Compound & Space group & Case & Method & Remark & Result & measured \\
\hline
Ag$_2$Ga$_2$TeSe$_3$ & C2, monoclinic & - & AMSET without the carriers' screening of phonons (r2SCAN's bands fitted to HSE06's, with spin-orbit coupling) & - & mobility of holes at 600 K by AMSET 22 cm²/(V s); peak power factor with holes at 600 K by AMSET 8.7 μW/(cm K²); Seebeck coefficient with 10¹⁹ holes per cm³ at 600 K by AMSET 359 μV/K; peak figure of merit with holes at 600 K for an assumed lattice 0.37; mobility of holes at 600 K by AMSET along the second-best axis 21 cm²/(V s); rate at which polar phonons scatter holes in the pure crystal at 600 K 109.1 per ps & - \\
Ca$_3$PtZn$_2$(102) & Pnma, orthorhombic & - & r²SCAN & - & surface energy 0.7 J/m2 & - \\
Ag$_2$ZnSiTe$_4$(100) & I-4, tetragonal & - & r²SCAN & perhaps lowered by a distortion & surface energy 0.3 J/m2 & - \\
Be$_3$Si$_9$B$_{36}$C & R3m, rhombohedral & - & r²SCAN & - & shear modulus 129 GPa; Young's modulus 306 GPa & - \\
Th2S3-type Ti$_2$O$_3$ & - & - & HSE06 & - & lattice thermal conductivity along a at 300 K by the Boltzmann equation in HSE06 15.60 W/(m K); lattice thermal conductivity along b at 300 K by the Boltzmann equation in HSE06 28.05 W/(m K); lattice thermal conductivity along c at 300 K by the Boltzmann equation in HSE06 13.74 W/(m K); free path beyond which half of the heat is carried at 300 K by the Boltzmann equation in HSE06 31.5 nm; mean lattice thermal conductivity with one isotope of each element at 300 K by the Boltzmann equation in HSE06 19.81 W/(m K); share of the heat-carrying phonons' scattering that is by four-phonon collisions at 300 K by the Boltzmann equation in HSE06 1.8 % & Ti2O3 (corundum type, R-3c): thermal conductivity = 4.4 W/(m K) (298 K, lattice part) \\
AgSbSe & Pmn21 & - & r²SCAN & - & shear modulus 13 GPa; Young's modulus 36 GPa & - \\
Zr$_2$Si(332) & I4/mcm, tetragonal & - & r2SCAN+rVV10 & - & surface energy 2.4 J/m2 & - \\
FeTaSe$_3$ & P2$_1$/m, monoclinic & - & r2SCAN+rVV10 & - & volume 22 Å³/atom & - \\
Zn$_3$TeSe$_2$(101) & Cc, monoclinic & - & r²SCAN & - & surface energy 0.4 J/m2 & - \\
Ag2In2GeS6 & Cc & - & HSE06 & - & calculated least direct gap 2.02 eV; calculated band gap with spin-orbit coupling 2.02 eV & optical gap = 1.96 eV (single crystal, 300 K, at fixed absorption level 300 cm-1, optical transmission), band gap = 1.96 eV (monoclinic) \\
Ba$_3$Ag$_2$S$_4$ & C2/m, monoclinic & - & r2SCAN+rVV10 & - & bulk modulus 51 GPa & - \\
Mg$_3$Se$_2$S & Cc, monoclinic & temperature: 300 & HSE06 & - & lattice thermal conductivity along c at 300 K by the Boltzmann equation in HSE06 13.10 W/(m K) & - \\
Rb$_4$CdCl$_6$ & R-3c, rhombohedral & - & r2SCAN's bands fitted to HSE06's (with spin-orbit coupling) & - & band gap of the bands used, in HSE06 with spin-orbit coupling 5.38 eV & - \\
TlLaS2 & R-3m & temperature: 300, mass of: S, mass: 79.0 & Boltzmann equation in r2SCAN, with S's mass set to 79 & - & mean lattice thermal conductivity at 300 K by the Boltzmann equation in r2SCAN, with one element's mass changed 1.16 W/(m K); lattice thermal conductivity in its best direction at 300 K by the Boltzmann equation in r2SCAN, with one element's mass changed 1.38 W/(m K); lattice thermal conductivity in its worst direction at 300 K by the Boltzmann equation in r2SCAN, with one element's mass changed 0.71 W/(m K); ratio of the best direction's lattice thermal conductivity to the worst's at 300 K by the Boltzmann equation in r2SCAN, with one element's mass changed 1.95; mean lattice thermal conductivity with one isotope of each element at 300 K by the Boltzmann equation in r2SCAN, with one element's mass changed 1.16 W/(m K); mean width of the phonons, as a share of their frequency, at 300 K by the Boltzmann equation in r2SCAN, with one element's mass changed 5.01 % & - \\
NiFe2O4 & P4122 & - & Meep, on r2SCAN+U with the gap of HSE06 & - & wire-grid extinction ratio at 248 nm 28.1 dB; wire-grid transmittance at 248 nm 46 % & - \\
NiTaO$_4$ & I4$_1$md, tetragonal & double counting: following, bands: r2scan, kelvin: 600, wavelength: 633 & r2SCAN+DMFT at 600 K with a U on the anions & - & reflectance at 633 nm by DMFT 14 %; absorption coefficient at 633 nm by DMFT 5.3 per μm; photon energy at which an insulator's absorption reaches 5 per μm by DMFT 0.5 eV; solar absorptance of an insulator's 200 nm film by DMFT 77 % & - \\
InNbO$_4$ & P2/c, monoclinic & - & r2SCAN with the gap of HSE06, with independent particles & - & highest principal long-wave refractive index 2.17; energy of the single oscillator that stands for its dispersion 8.4 eV & - \\
C40 TaGe$_2$(0001) & - & - & r²SCAN & - & surface energy 1.9 J/m2 & - \\
Sr$_7$SnSb$_2$O$_2$ & I4/mmm, tetragonal & NM calculation & r²SCAN & - & calculated least direct gap 0.46 eV & - \\
Zr$_4$N(010) & Cmce, orthorhombic & - & r²SCAN & - & work function 3.4 eV & - \\
LiSr$_3$Tl & Cmcm, orthorhombic & wavelength: 555, thickness: 200 & PBEsol, for the best-conducting or the mean polarisation & - & energy of the lowest plasmon for the best-conducting or the mean polarisation 6.09 eV & - \\
CuMnO$_2$ & C2/m, monoclinic & - & Boltzmann equation in r2SCAN+U & without scattering by spins & ratio of the best direction's lattice thermal conductivity to the worst's at 300 K by the Boltzmann equation in r2SCAN+U 3.05; lattice thermal conductivity in r2SCAN+U at 300 K in the worst direction 10.23 W/(m K); mean lattice thermal conductivity at 300 K by the Boltzmann equation in r2SCAN+U 23.36 W/(m K) & - \\
K$_3$BrCl$_2$ & P-3m1, trigonal & - & BSE on r2SCAN & - & linear dichroism of the Cl K edge 0.03 Mb; depth of the Cl K edge's first peak under the conduction band by the Bethe-Salpeter equation 0.3 eV & - \\
zircon-type YVO$_4$ & - & - & BSE on r2SCAN & - & linear dichroism of the O K edge 1.53 Mb; depth of the O K edge's first peak under the conduction band by the Bethe-Salpeter equation 2.2 eV & - \\